Simulation summary

When cobalt at the Σ5 (001) twist grain boundary in face-centered cubic copper (area per solute atom of 0.64 nm²) is calculated with GGA-PBEsol (remark: the same calculation in r2SCAN missed its lab check), the ΔE_seg for the most stable segregation site, bulk Cu substitutional reference (negative = attractive) is 0.17 eV.